First-principles data

Task: estimate the LAK result for Ba2TiSnO6 (P4/mmm) (+4.5% uniaxial strain along [110]) (remark: doubtful).
Answer: mean electron effective mass 0.82 electron masses

Q: What does MACE-MPA-0 (machine-learned potential) give for Y₃Sc₂AlN₆ (No. 156) ((0001) biaxial strain, ε = -3%)?
A: The energy relative to the unstrained cell is 31.16 meV/atom and the mean in-plane stress, positive in tension is -13.70 GPa.

Task: estimate the GGA-PBEsol result for Ga₂AlAs₃ (No. 44) ((001) biaxial strain, ε = +1%).
Answer: longest distance from Al to its first shell of neighbours 2.468 Å and strain normal to the (001) plane -0.950 %

Q: What does PW91 give for hafnium(IV) oxide (HfO₂) (No. 29)?
A: The energy relative to the P21/c structure is 27.12 meV/atom.

Q: What does GGA-PBE give for AgNiAsBr (No. 160) (pressurized to 3 GPa)?
A: The calculated band gap is 0.0 eV.

Task: estimate the r²SCAN result for PdPb₂ (No. 140) ((001) biaxial strain, ε = +3%).
Answer: strain normal to the (001) plane -2.594 %

Task: estimate the GGA-PBEsol result for Sn₅Ge₃ (No. 215).
Answer: Vickers hardness (empirical estimate) 4.124 GPa, longitudinal speed of sound in a polycrystal 3.911 km/s, transverse speed of sound in a polycrystal 2.212 km/s and elastic Debye temperature 235.2 K

Task: estimate the GGA-PBEsol result for LiMg14BiO16 (P4/mmm) (+2% biaxial strain in the (001) plane).
Answer: energy relative to the unstrained cell 6.569 meV/atom and mean in-plane stress, positive in tension 5.307 GPa

Task: estimate the PET-OMat-S (machine-learned potential) result for InAl2NAs2 (Imm2).
Answer: volume 20 Å³ per atom

Task: estimate the GGA-PBEsol result for a freestanding sheet of Na₂H₆SnS₆.
Answer: ionization potential 5.7 eV

Q: What does GGA-PBE give for Sn₃CO₈ (No. 5)?
A: The hole mass (harmonic mean over directions) is 3.106 m_e.

When AgNbO3 (perovskite) is measured, the band gap is 2.7 eV (approximate value).
Task: estimate the HSE06@PBE result for cubic silver metaniobate.
Answer: calculated band gap 3.3 eV

Q: What does r²SCAN give for Mg2YCAs (P4mm)?
A: The density of states within about 0.2 eV of the Fermi level is 0.060 states/eV per atom.

Q: What does LDA give for Ba2BiTaO6 (R-3) (+2% biaxial strain in the (0001) plane, other dimensions held)?
A: The energy relative to the unstrained cell is 13.02 meV/atom and the mean in-plane stress, positive in tension is 6.472 GPa.

Q: What does HSE give for Sc₂ZnSnO₆ (No. 187)?
A: The calculated band gap is 1.7 eV.

Task: estimate the GGA-PBE result for WC-type CrC (P-6m2) (-2% biaxial strain in the (0001) plane).
Answer: volume 8 Å³ per atom